Task: estimate the DFT-r2SCAN result for Sr3IrO6 [R-3, #148] (for T = 600 K).
Answer: force from third-order IFCs as % of that from second-order IFCs at classical thermal displacements 23, Γ_4ph as a percentage of Γ_total for heat-carrying phonons 7 and Wigner coherence term as a percentage of total κ_L 15

Q: What does DFT-r2SCAN give for orthorhombic barium difluoride?
A: The Fröhlich polaron constant α of conduction electrons is 5.15, the stabilisation energy of the electron polaron is 222 meV, the electron polaron effective mass is 3.3 m_0, the hole–LO-phonon Fröhlich coupling α_h is 12.6 and the average LO phonon energy is 40 meV.

Task: estimate the r²SCAN+rVV10 result for AlSiAsSe [P3m1].
Answer: frequency of the highest phonon mode 503 1/cm, highest long-wavelength LO phonon frequency ω_LO 503 1/cm, average phonon wavenumber 237 1/cm, Debye temperature from the mean lattice vibrational frequency 455 K, largest phonon band gap 92 1/cm and zero-point energy 44.1 meV per atom

Q: What does DFT-r2SCAN give for M-type yttrium orthotantalate?
A: The pressure derivative of the highest mode frequency is 2.9 cm-1/GPa, the Grueneisen coefficient of the highest-lying vibrational mode is 0.56, the minimum Grüneisen coefficient of vibrational modes with wavenumbers of at least 50 cm-1 is -0.45 and the B_0 is 161 GPa.

Q: What does r²SCAN+rVV10 give for SrLaAgSe3 [Pnma, #62]?
A: The rms displacement of Ag along the a axis at 298 K is 0.116 Å, the rms displacement of Ag along the b axis at 298 K is 0.124 Å, the square root of the c-axis mean-square displacement (MSD) of Ag at 298 K is 0.129 Å, the rms displacement of Sr along the a axis at 298 K is 0.136 Å, the rms displacement of Sr along the b axis at 298 K is 0.100 Å and the square root of the c-axis mean-square displacement (MSD) of Sr at 298 K is 0.108 Å.

Task: estimate the DFT-r2SCAN result for hafnium zirconate [Cmmm, #65].
Answer: average linear TEC at T = 1300 K 4.7 ppm/°C

Task: estimate the r²SCAN+rVV10 result for barium aluminum sulfide [Cccm, #66] (for T = 600 K).
Answer: phonon thermal conductivity 2.4 W/(m·K), k_L (no isotope scattering) 2.5 W/(m·K), lattice thermal conductivity at a grain size of 100 nm 2.0 W/(m·K), phonon thermal diffusivity 1.5 mm²/s, constant-volume heat capacity 1.58 MJ/(m³ K) and heat-capacity-weighted mean anharmonic linewidth relative to frequency (%) 3.0

Task: estimate the HSE06+SOC result for electrons in the conduction band of alpha-quartz beryllium difluoride.
Answer: maximum power factor per unit relaxation time (PF/τ) at 300 K 3.4 ×10¹⁰ W/(m K² s), maximum power factor per unit relaxation time (PF/τ) at 600 K 9.5 ×10¹⁰ W/(m K² s) and maximum power factor per unit relaxation time (PF/τ) at 900 K 17 ×10¹⁰ W/(m K² s)